Computed values

compound & symmetry & case & method & remark & result \\
\hline
NbAlC & #129 & - & WC & - & density of states within about 0.4 eV of the Fermi level 0.459 states/eV per atom \\
Pt5NiGe3 & Cm & neutral Ge vacancy (next to 2 Ni and 7 Pt), 27-atom cell, from the pure elements & PET-MAD-S 1.6 (machine-learned potential) & - & formation energy 1.85 eV \\
PdAg & #187 & neutral N at an interstitial site, 36-atom host supercell, Pd-rich regime & rev-vdW-DF2 & doubtful: it includes the strain energy of another functional's geometry & formation energy 1.97 eV \\
In$_3$Al$_2$P$_5$ & #5 & - & DFT-HSE06 & - & formation energy -0.48 eV/atom \\
NdY$_3$S$_6$ & #11 & - & DFT-r2SCAN & - & largest spin moment on one atom 2.722 μB \\
C15 NbCr2 & Fd-3m & Ir substituting for Cr, 1 in 16 & DFT-r2SCAN & - & substitution energy -1.17 eV \\
Na$_2$TiO$_3$(001) slab & #15 & 7.5 Å slab & LAK & doubtful: it includes the strain energy of another functional's geometry & surface energy 1.15 J/m2 \\
CrFe2AlB4 & Pmmm & Ga substituting for Al, 1 in 4 & HSE12s & - & density of states within about 0.4 eV of the Fermi level 0.193 states/eV per atom; spin polarisation near the Fermi level -6.95 %; net spin moment of the cell 26.09 μB; largest spin moment on one atom 2.468 μB \\
Ca2PtZn3Ga4 & P-4m2 & - & HSE12s & doubtful & density of states within about 0.4 eV of the Fermi level 0.328 states/eV per atom \\
pyrite-type SiN$_2$ & - & substitutional vanadium impurity at the Si site, sublattice concentration 1/16 & r2SCAN+rVV10 & doubtful: it includes the strain energy of another functional's geometry & substitution energy 2.52 eV \\
Sc$_6$RhAs$_2$ & #189 & - & SevenNet-0 (machine-learned potential) & without LO-TO splitting & highest zone-center phonon frequency 232 cm-1 \\
HfGaAl$_2$ & #139 & neutral Ga antisite on the Al site, 36-atom host supercell & r2SCAN+D3(BJ)-ATM & - & density of states within about 0.4 eV of the Fermi level 0.278 states/eV per atom \\
YZnGeN$_3$ & #9 & neutral Zn monovacancy, 36-atom host supercell & DD-r2SCANH & - & theoretical gap between filled and empty levels 2.017 eV; net spin moment of the cell 2 μB; largest spin moment on one atom 0.659 μB \\
CaIn$_2$Bi & #123 & - & DFT-r2SCAN & - & lattice constant a 4.668 Å; lattice constant c 5.129 Å \\
Pt$_4$NiCu$_4$ & - & thin film exposing the (001) face, ~7 Å thick, indexed on the ordered crystal's axes, outermost Cu replaced by Li & DFT-PBEsol & - & work function 4.26 eV \\
Cd$_2$Zn$_4$STe$_5$ & #1 & substitutional Li impurity at the Zn site (site 2 of 4), sublattice concentration 1/8 & PET-OMAD-S (machine-learned potential) & - & substitution energy -0.28 eV \\
Ba$_2$Ag$_2$AsSb & #187 & - & PET-MAD-S 1.6+D3(BJ) (machine-learned potential) & - & shear modulus (Hill average) 31.83 GPa; Young's modulus (Hill average) 78.18 GPa; elastic constant C11 103.9 GPa; elastic constant C12 32.87 GPa; elastic constant C13 25.36 GPa; elastic constant C33 67.67 GPa \\
YPt2Zn & P4/mmm & neutral Zn vacancy, 32-atom cell & DFT-HSE06 & - & density of states within about 0.4 eV of the Fermi level 0.186 states/eV per atom \\
CaIrSn3 & I4mm & neutral Ir-on-Ca antisite, 25-atom cell & HSEsol & - & density of states within about 0.4 eV of the Fermi level 0.347 states/eV per atom \\
Pd$_6$Ag$_2$B(111) slab & #225 & 4.6 Å slab & DFT-r2SCAN & - & mean distance to the nearest neighbour 2.232 Å; distance between the film's outermost nuclei 2.359 Å; shortest distance between two atoms 2.052 Å \\
PrMnGe & P4/nmm & (100) surface, 4.0 Å film & DFT-r2SCAN & doubtful: the cell isn't fully relaxed & net magnetic moment 2.61 μB/atom \\
ZrSn$_2$Se$_6$ & #164 & neutral Se self-interstitial, 36-atom host supercell, chemical potentials taken from the elemental phases & DFT (LDA) & doubtful: it includes the strain energy of another functional's geometry & formation energy 1.01 eV \\
Ta$_2$W$_2$Mo$_3$P$_7$ & #156 & substitutional Fe impurity at the W site (site 1 of 2), sublattice concentration 1/8 & DFT-HSE06 & - & density of states within about 0.4 eV of the Fermi level 0.265 states/eV per atom; spin polarisation near the Fermi level -3.12 %; net spin moment of the cell 2.965 μB; largest spin moment on one atom 2.873 μB \\
KBaCoH$_6$ & #216 & neutral K monovacancy, 36-atom host supercell & r2SCAN-L & - & net spin moment of the cell 1 μB; largest spin moment on one atom 0.274 μB \\
WMo2Ru5 & Fmm2 & neutral Ru-on-W antisite, 32-atom cell & HSE12s & - & density of states within about 0.4 eV of the Fermi level 0.670 states/eV per atom \\
HfAu4Ga & Cmmm & (100) surface, 4.9 Å film & DFT-r2SCAN & - & mean distance to the nearest neighbour 2.781 Å; distance between the film's outermost nuclei 2.947 Å; shortest distance between two atoms 2.727 Å \\
Sc$_2$FeRh$_5$B$_2$ & #127 & - & DFT-PBEsol & - & density of states within about 0.4 eV of the Fermi level 0.474 states/eV per atom; spin polarisation near the Fermi level -18.47 %; largest spin moment on one atom 3.192 μB \\
Mg$_2$HfZn$_3$(110) slab & #123 & 8.9 Å slab & DFT-r2SCAN & - & mean distance to the nearest neighbour 2.773 Å; distance between the film's outermost nuclei 7.367 Å; shortest distance between two atoms 2.750 Å \\
HfZrAg(110) slab & #123 & 6.8 Å slab & DFT-PBEsol & - & theoretical band gap 0.00 eV \\
Mg$_2$TiAu$_3$(101) slab & #123 & 6.0 Å slab & optB86b-vdW+SOC & doubtful & density of states within about 0.2 eV of the Fermi level 0.593 states/eV per atom \\
Hf$_3$ZrNi$_6$ & #8 & - & DFT-r2SCAN & - & density 10.90 g/cm³; mean distance to the nearest neighbour 2.441 Å; lattice constant a 8.496 Å; lattice constant b 4.932 Å; lattice constant c 7.115 Å; β of the conventional cell 90.10 ° \\
TlInF3 & C2/m & (010) surface, 6.5 Å film & DFT-r2SCAN & - & electron affinity 3.31 eV \\